Relaxed structures from a DFT study of NiCp(NO) adsorbed on Al/Ni-terminated NiAl(110) precovered with 10.7 H per nm²

They can include metastable forms and reference structures, such as a clean host or a free molecule. Learned potentials proposed many of the starting structures, and made any amorphous part.

A slab (Al32C5H15NNi33O), relaxed in rev-vdW-DF2 with the first 32 atoms held:
87
Lattice="9.9787 0 0 -3.3262 9.408 0 0 0 25" pbc="T T F"
Ni 0 0 6
Al 2.495 0 6
Ni 4.989 0 6
Al 7.484 0 6
Al -0.832 2.352 6
Ni 1.663 2.352 6
Al 4.158 2.352 6
Ni 6.652 2.352 6
Ni -1.663 4.704 6
Al 0.832 4.704 6
Ni 3.326 4.704 6
Al 5.821 4.704 6
Al -2.495 7.056 6
Ni 0 7.056 6
Al 2.495 7.056 6
Ni 4.989 7.056 6
Al 0.832 1.176 8.037
Ni 3.326 1.176 8.037
Al 5.821 1.176 8.037
Ni 8.316 1.176 8.037
Ni 0 3.528 8.037
Al 2.495 3.528 8.037
Ni 4.989 3.528 8.037
Al 7.484 3.528 8.037
Al -0.832 5.88 8.037
Ni 1.663 5.88 8.037
Al 4.158 5.88 8.037
Ni 6.653 5.88 8.037
Ni -1.663 8.232 8.037
Al 0.832 8.232 8.037
Ni 3.326 8.232 8.037
Al 5.821 8.232 8.037
Al 2.531 0.006 10.005
Al 4.147 2.35 9.981
Al 9.139 2.313 10.043
Ni 6.63 2.365 9.989
Al 0.807 4.694 10.043
Al 7.538 0.034 10.055
Ni 1.678 2.377 10.103
Al 5.808 4.74 10.055
Ni 8.301 4.69 10.082
Al 7.474 7.034 10.112
Al 2.496 7.051 10.121
Ni 4.977 7.099 10.105
Ni -3.285 9.368 10.082
Ni 1.699 9.391 10.08
Ni 3.296 4.695 10.157
Ni -0.038 7.05 10.179
Ni 4.978 3.445 11.901
Ni 3.394 1.201 12.018
Al 5.877 1.189 12.045
Al 7.464 3.432 12.034
Ni -0.033 3.461 12.007
Ni 3.476 8.376 12.039
Al 0.873 1.209 12.053
Ni 1.418 5.836 12.075
Al 4.207 5.923 12.12
Ni -1.536 8.434 12.068
Al -0.997 5.89 12.171
Al 5.997 8.126 12.183
Al 0.967 8.229 12.191
Al 2.494 3.479 12.333
Ni 8.35 1.201 12.35
Ni 6.564 5.605 12.407
H 4.405 2.176 12.945
H 0.287 4.767 12.978
H -0.434 9.325 12.985
H -0.384 2.105 13.091
H 5.918 4.212 13.057
H 4.692 9.095 13.058
H 7.25 1.911 13.271
N 2.819 5.574 13.33
H 5.701 6.579 13.325
H -2.542 8.472 13.296
H 7.768 5.661 13.461
O 2.733 4.306 13.96
Ni 2.182 7.133 14.06
H 4.567 0.334 14.882
C 1.573 8.767 15.232
H -0.365 7.637 15.435
H 3.799 9.031 15.438
C 0.714 7.662 15.569
C 2.921 8.401 15.555
C 1.529 6.61 16.042
C 2.896 7.059 16.029
H 1.2 5.609 16.308
H 3.76 6.462 16.308

A slab (Al32C5H15NNi33O), relaxed in rev-vdW-DF2 with the first 32 atoms held:
87
Lattice="9.9787 0 0 -3.3262 9.408 0 0 0 25" pbc="T T F"
Ni 0 0 6
Al 2.495 0 6
Ni 4.989 0 6
Al 7.484 0 6
Al -0.832 2.352 6
Ni 1.663 2.352 6
Al 4.158 2.352 6
Ni 6.652 2.352 6
Ni -1.663 4.704 6
Al 0.832 4.704 6
Ni 3.326 4.704 6
Al 5.821 4.704 6
Al -2.495 7.056 6
Ni 0 7.056 6
Al 2.495 7.056 6
Ni 4.989 7.056 6
Al 0.832 1.176 8.037
Ni 3.326 1.176 8.037
Al 5.821 1.176 8.037
Ni 8.316 1.176 8.037
Ni 0 3.528 8.037
Al 2.495 3.528 8.037
Ni 4.989 3.528 8.037
Al 7.484 3.528 8.037
Al -0.832 5.88 8.037
Ni 1.663 5.88 8.037
Al 4.158 5.88 8.037
Ni 6.653 5.88 8.037
Ni -1.663 8.232 8.037
Al 0.832 8.232 8.037
Ni 3.326 8.232 8.037
Al 5.821 8.232 8.037
Al 7.543 0.04 10.049
Al 4.138 2.337 9.979
Ni 6.645 2.372 10
Al 0.787 4.687 10.047
Al 5.779 4.714 9.989
Al 9.135 2.334 10.06
Ni 1.66 2.355 10.121
Ni 3.259 4.672 10.137
Ni 8.279 4.738 10.12
Al -2.485 7.067 10.108
Ni -0.002 7.054 10.148
Al 2.504 7.054 10.1
Ni 5.003 7.097 10.11
Ni -3.288 9.393 10.078
Al -0.809 9.394 10.07
Ni 1.7 9.391 10.076
Ni 4.963 3.463 11.884
Ni 3.423 1.214 12.035
Al 5.884 1.211 12.034
Ni 1.46 5.827 12.045
Ni 3.502 8.386 12.034
Al 0.87 1.188 12.091
Ni -0.068 3.487 12.065
Al 7.44 3.506 12.072
Ni 6.481 5.708 12.076
Al 4.133 5.926 12.077
Al -0.989 5.941 12.184
Al 1.023 8.229 12.186
Al 6.002 8.154 12.172
Ni 8.321 1.25 12.325
Al 2.48 3.466 12.342
Ni -1.441 8.437 12.335
H 4.426 2.209 12.95
H 5.93 4.386 12.953
H 0.28 4.83 12.995
H 4.685 9.124 13.042
H -0.397 2.129 13.097
H -0.27 9.397 13.082
H 7.236 1.949 13.274
N 2.819 5.547 13.342
H 6.133 6.701 13.286
H -2.582 8.987 13.29
H -1.19 7.236 13.379
O 2.703 4.291 13.977
Ni 2.278 7.149 14.053
H 5.65 0.487 14.936
H 0.014 8.53 15.29
C 2.242 8.863 15.266
C 1.013 8.146 15.481
H 4.383 8.269 15.626
C 3.326 8.018 15.662
C 1.336 6.859 15.973
C 2.764 6.773 16.07
H 0.636 6.057 16.19
H 3.322 5.885 16.357

A slab (Al32C5H15NNi33O), relaxed in rev-vdW-DF2 with the first 32 atoms held:
87
Lattice="9.9787 0 0 -3.3262 9.408 0 0 0 25" pbc="T T F"
Ni 0 0 6
Al 2.495 0 6
Ni 4.989 0 6
Al 7.484 0 6
Al -0.832 2.352 6
Ni 1.663 2.352 6
Al 4.158 2.352 6
Ni 6.652 2.352 6
Ni -1.663 4.704 6
Al 0.832 4.704 6
Ni 3.326 4.704 6
Al 5.821 4.704 6
Al -2.495 7.056 6
Ni 0 7.056 6
Al 2.495 7.056 6
Ni 4.989 7.056 6
Al 0.832 1.176 8.037
Ni 3.326 1.176 8.037
Al 5.821 1.176 8.037
Ni 8.316 1.176 8.037
Ni 0 3.528 8.037
Al 2.495 3.528 8.037
Ni 4.989 3.528 8.037
Al 7.484 3.528 8.037
Al -0.832 5.88 8.037
Ni 1.663 5.88 8.037
Al 4.158 5.88 8.037
Ni 6.653 5.88 8.037
Ni -1.663 8.232 8.037
Al 0.832 8.232 8.037
Ni 3.326 8.232 8.037
Al 5.821 8.232 8.037
Al 2.532 0.034 10.043
Al 7.523 0.004 10.009
Al -0.826 2.336 9.988
Al 4.138 2.337 10.045
Ni 6.649 2.333 10.015
Al 0.811 4.71 10.026
Ni 1.667 2.397 10.093
Al 5.806 4.725 10.073
Ni 8.295 4.706 10.061
Al 2.494 7.044 10.115
Al 7.465 7.041 10.114
Ni 4.968 7.088 10.105
Ni -3.293 9.386 10.107
Ni 1.692 9.378 10.067
Ni 3.309 4.679 10.173
Ni -0.039 7.069 10.16
Al 5.863 1.171 12.043
Ni 8.374 1.185 12.048
Ni 5.033 3.431 11.978
Al 7.47 3.447 12.033
Ni -0.084 3.488 11.953
Ni 3.488 8.41 12.037
Al 0.86 1.233 12.075
Ni 1.411 5.84 12.065
Al 4.22 5.94 12.117
Ni -1.564 8.395 12.062
Ni 3.331 1.216 12.241
Al -0.994 5.888 12.155
Al 5.974 8.146 12.191
Al 0.977 8.214 12.173
Al 2.463 3.5 12.309
Ni 6.572 5.641 12.424
H 4.539 2.105 13.014
H -0.605 2.207 12.985
H 0.303 4.754 12.954
H -0.377 9.127 13
H 4.597 9.262 13.006
H 5.956 4.249 13.109
H 2.249 1.777 13.286
N 2.826 5.591 13.308
H 5.702 6.612 13.34
H -2.567 8.543 13.296
H 7.785 5.697 13.467
O 2.746 4.314 13.926
Ni 2.19 7.131 14.062
H 4.508 0.29 14.92
C 1.546 8.732 15.261
H 3.766 9.061 15.445
H -0.352 7.54 15.469
C 0.727 7.598 15.593
C 2.909 8.404 15.564
C 1.579 6.565 16.044
C 2.931 7.056 16.022
H 1.284 5.551 16.298
H 3.816 6.482 16.283

A slab (Al32C5H15NNi33O), relaxed in rev-vdW-DF2 with the first 32 atoms held:
87
Lattice="9.9787 0 0 -3.3262 9.408 0 0 0 25" pbc="T T F"
Ni 0 0 6
Al 2.495 0 6
Ni 4.989 0 6
Al 7.484 0 6
Al -0.832 2.352 6
Ni 1.663 2.352 6
Al 4.158 2.352 6
Ni 6.652 2.352 6
Ni -1.663 4.704 6
Al 0.832 4.704 6
Ni 3.326 4.704 6
Al 5.821 4.704 6
Al -2.495 7.056 6
Ni 0 7.056 6
Al 2.495 7.056 6
Ni 4.989 7.056 6
Al 0.832 1.176 8.037
Ni 3.326 1.176 8.037
Al 5.821 1.176 8.037
Ni 8.316 1.176 8.037
Ni 0 3.528 8.037
Al 2.495 3.528 8.037
Ni 4.989 3.528 8.037
Al 7.484 3.528 8.037
Al -0.832 5.88 8.037
Ni 1.663 5.88 8.037
Al 4.158 5.88 8.037
Ni 6.653 5.88 8.037
Ni -1.663 8.232 8.037
Al 0.832 8.232 8.037
Ni 3.326 8.232 8.037
Al 5.821 8.232 8.037
Al 4.126 2.343 9.979
Al 9.126 2.325 10.042
Ni 6.615 2.35 9.997
Al 0.799 4.703 10.035
Al 5.787 4.711 9.986
Al 7.535 0.028 10.07
Ni 1.655 2.381 10.088
Ni 3.278 4.707 10.135
Ni 8.299 4.719 10.092
Ni -0.004 7.05 10.131
Al -2.481 7.058 10.107
Al 2.509 7.071 10.123
Ni -3.279 9.385 10.082
Al -0.807 9.396 10.069
Ni 1.683 9.392 10.105
Ni 5.021 7.087 10.156
Ni 4.969 3.465 11.88
Al 0.856 1.244 12.047
Ni 3.403 1.227 12.037
Ni -0.052 3.502 12.005
Al 7.449 3.455 12.02
Ni 1.454 5.849 12.04
Al 5.867 1.2 12.066
Ni 6.562 5.638 12.081
Al 4.185 5.927 12.134
Ni 3.511 8.388 12.102
Al -1.009 5.979 12.197
Al 0.953 8.241 12.212
Al 5.98 8.187 12.165
Al 2.484 3.501 12.301
Ni -1.518 8.487 12.337
Ni 8.334 1.249 12.354
H 5.506 4.67 12.94
H 4.439 2.201 12.958
H 0.235 4.835 12.969
H 2.376 0.491 13.103
H -0.381 2.15 13.091
H 4.683 9.152 13.088
H 7.253 1.982 13.283
N 2.8 5.565 13.343
H 7.556 5.64 13.32
H -0.767 7.508 13.298
H -2.717 8.44 13.39
O 2.679 4.294 13.954
Ni 2.208 7.142 14.069
H 4.083 0.095 14.93
H 6.781 0.046 15.21
C 1.346 8.652 15.265
C 2.777 8.636 15.437
H -0.218 7.104 15.726
C 0.827 7.402 15.733
C 3.135 7.362 15.948
C 1.925 6.598 16.117
H 4.143 7.011 16.153
H 1.878 5.558 16.432

A slab (Al32C5H15NNi33O), relaxed in rev-vdW-DF2 with the first 32 atoms held:
87
Lattice="9.9787 0 0 -3.3262 9.408 0 0 0 25" pbc="T T F"
Ni 0 0 6
Al 2.495 0 6
Ni 4.989 0 6
Al 7.484 0 6
Al -0.832 2.352 6
Ni 1.663 2.352 6
Al 4.158 2.352 6
Ni 6.652 2.352 6
Ni -1.663 4.704 6
Al 0.832 4.704 6
Ni 3.326 4.704 6
Al 5.821 4.704 6
Al -2.495 7.056 6
Ni 0 7.056 6
Al 2.495 7.056 6
Ni 4.989 7.056 6
Al 0.832 1.176 8.037
Ni 3.326 1.176 8.037
Al 5.821 1.176 8.037
Ni 8.316 1.176 8.037
Ni 0 3.528 8.037
Al 2.495 3.528 8.037
Ni 4.989 3.528 8.037
Al 7.484 3.528 8.037
Al -0.832 5.88 8.037
Ni 1.663 5.88 8.037
Al 4.158 5.88 8.037
Ni 6.653 5.88 8.037
Ni -1.663 8.232 8.037
Al 0.832 8.232 8.037
Ni 3.326 8.232 8.037
Al 5.821 8.232 8.037
Al 2.508 0.007 10.004
Al 7.506 0.011 10.008
Al -0.806 2.365 10.04
Al 4.165 2.356 9.984
Ni 6.671 2.366 10.008
Ni 1.708 2.384 10.09
Al 0.79 4.676 10.076
Al 5.791 4.739 10.064
Ni 8.281 4.721 10.071
Al 2.478 7.038 10.12
Ni 4.959 7.09 10.113
Al 7.45 7.058 10.115
Ni 1.669 9.37 10.063
Ni 6.653 9.404 10.108
Ni 3.281 4.681 10.19
Ni -0.056 7.038 10.171
Ni 3.394 1.195 11.972
Al 5.847 1.175 12.019
Ni 8.317 1.176 12.033
Ni 5.004 3.422 11.961
Al 7.439 3.466 12.024
Ni 3.461 8.402 12.036
Al 0.864 1.226 12.053
Ni 1.391 5.836 12.084
Al 4.188 5.949 12.123
Ni -1.563 8.457 12.086
Ni -0.074 3.416 12.24
Al -1.029 5.929 12.165
Al 0.939 8.231 12.183
Al 5.956 8.163 12.188
Al 2.498 3.47 12.354
Ni 6.54 5.641 12.402
H 4.36 2.161 12.956
H 0.227 4.861 13.012
H 4.576 9.264 13.008
H -0.461 9.356 12.979
H 8.639 2.538 13.057
H 5.934 4.233 13.092
H 0.892 2.671 13.271
N 2.802 5.588 13.327
H 5.673 6.599 13.328
H -2.596 8.526 13.306
H 7.737 5.707 13.456
O 2.748 4.329 13.968
Ni 2.172 7.15 14.057
H 4.58 0.36 14.869
C 1.571 8.79 15.222
H -0.381 7.683 15.404
H 3.799 9.027 15.455
C 0.697 7.695 15.551
C 2.911 8.409 15.561
C 1.494 6.634 16.034
C 2.865 7.068 16.035
H 1.149 5.638 16.297
H 3.719 6.46 16.324

A slab (Al32C5H15NNi33O), relaxed in rev-vdW-DF2 with the first 32 atoms held:
87
Lattice="9.9787 0 0 -3.3262 9.408 0 0 0 25" pbc="T T F"
Ni 0 0 6
Al 2.495 0 6
Ni 4.989 0 6
Al 7.484 0 6
Al -0.832 2.352 6
Ni 1.663 2.352 6
Al 4.158 2.352 6
Ni 6.652 2.352 6
Ni -1.663 4.704 6
Al 0.832 4.704 6
Ni 3.326 4.704 6
Al 5.821 4.704 6
Al -2.495 7.056 6
Ni 0 7.056 6
Al 2.495 7.056 6
Ni 4.989 7.056 6
Al 0.832 1.176 8.037
Ni 3.326 1.176 8.037
Al 5.821 1.176 8.037
Ni 8.316 1.176 8.037
Ni 0 3.528 8.037
Al 2.495 3.528 8.037
Ni 4.989 3.528 8.037
Al 7.484 3.528 8.037
Al -0.832 5.88 8.037
Ni 1.663 5.88 8.037
Al 4.158 5.88 8.037
Ni 6.653 5.88 8.037
Ni -1.663 8.232 8.037
Al 0.832 8.232 8.037
Ni 3.326 8.232 8.037
Al 5.821 8.232 8.037
Al 4.137 2.35 10.035
Al 9.128 2.354 10.032
Al -2.456 7.045 10.034
Al 2.533 7.043 10.034
Ni -3.321 9.398 10.041
Al -0.824 9.405 10.005
Ni 1.67 9.398 10.041
Al 4.163 9.402 10.001
Ni 1.657 2.369 10.085
Ni 6.645 2.369 10.085
Al 0.836 4.7 10.125
Al 5.825 4.699 10.125
Ni 0.027 7.034 10.09
Ni 5.019 7.034 10.092
Ni -1.661 4.699 10.222
Ni 3.33 4.695 10.222
Ni 3.28 1.129 12.04
Ni 8.269 1.132 12.016
Ni -1.602 8.272 12.04
Ni 3.387 8.27 12.038
Al 0.812 1.124 12.055
Al 5.805 1.122 12.061
Al 0.88 8.277 12.058
Al 5.866 8.281 12.068
Ni -0.138 3.316 12.16
Ni 4.848 3.314 12.157
Al 2.355 3.558 12.19
Al 7.345 3.559 12.19
Al -0.68 5.83 12.186
Al 4.307 5.831 12.184
Ni 1.814 6.086 12.163
Ni 6.802 6.088 12.161
H 3.684 2.457 13.047
H 8.674 2.456 13.035
H -2.004 6.934 13.038
H 2.986 6.935 13.044
H -0.563 9.227 13.004
H 4.41 9.236 12.994
H 0.97 3.307 13.335
H 5.96 3.311 13.326
H 0.696 6.114 13.333
H 5.685 6.092 13.329
H -1.56 8.882 15.089
H 6.712 6.813 15.426
O 7.037 1.528 15.48
N 7.964 0.887 15.805
C -2.149 8.682 15.981
C 6.928 7.588 16.159
Ni 9.205 -0.001 16.324
C 1.153 0.067 17.168
H 1.716 0.981 17.337
C 6.346 7.705 17.458
H 5.604 7.036 17.887
C -3.091 8.871 18.083
H 6.63 9.246 19.069

A slab (Al32H10Ni32), relaxed in rev-vdW-DF2 with the first 32 atoms held:
74
Lattice="9.9787 0 0 -3.3262 9.408 0 0 0 25" pbc="T T F"
Ni 0 0 6
Al 2.495 0 6
Ni 4.989 0 6
Al 7.484 0 6
Al -0.832 2.352 6
Ni 1.663 2.352 6
Al 4.158 2.352 6
Ni 6.652 2.352 6
Ni -1.663 4.704 6
Al 0.832 4.704 6
Ni 3.326 4.704 6
Al 5.821 4.704 6
Al -2.495 7.056 6
Ni 0 7.056 6
Al 2.495 7.056 6
Ni 4.989 7.056 6
Al 0.832 1.176 8.037
Ni 3.326 1.176 8.037
Al 5.821 1.176 8.037
Ni 8.316 1.176 8.037
Ni 0 3.528 8.037
Al 2.495 3.528 8.037
Ni 4.989 3.528 8.037
Al 7.484 3.528 8.037
Al -0.832 5.88 8.037
Ni 1.663 5.88 8.037
Al 4.158 5.88 8.037
Ni 6.653 5.88 8.037
Ni -1.663 8.232 8.037
Al 0.832 8.232 8.037
Ni 3.326 8.232 8.037
Al 5.821 8.232 8.037
Al 7.546 0.033 10.049
Al 4.155 2.335 10.008
Ni 6.653 2.369 10.04
Al 0.798 4.678 10.022
Al 5.797 4.7 10.019
Ni 1.645 2.308 10.075
Al 9.137 2.338 10.079
Ni 3.301 4.684 10.053
Ni 0 7.043 10.123
Al -2.474 7.06 10.126
Al 2.512 7.05 10.065
Ni 5.031 7.081 10.097
Ni -3.297 9.393 10.079
Al -0.798 9.38 10.091
Ni 1.713 9.406 10.059
Ni 8.303 4.73 10.152
Ni 4.9 3.513 12.004
Ni 1.586 5.768 11.991
Ni 3.463 8.305 11.988
Al 0.887 1.171 12.098
Ni 3.426 1.227 12.08
Al 5.871 1.182 12.068
Ni -0.004 3.533 12.105
Al 2.474 3.506 12.093
Al 7.46 3.516 12.096
Ni 6.438 5.714 12.108
Al 4.014 5.898 12.107
Al 1.036 8.183 12.127
Al -0.914 5.939 12.192
Al 5.993 8.143 12.178
Ni 8.308 1.227 12.31
Ni -1.4 8.412 12.38
H 4.433 2.218 13.01
H 5.981 4.373 13.009
H 0.539 4.891 13.019
H 4.622 9.07 13.022
H -0.39 2.114 13.069
H -0.193 9.339 13.107
H 7.237 1.949 13.263
H 6.116 6.716 13.307
H -2.57 8.985 13.296
H -1.142 7.209 13.42
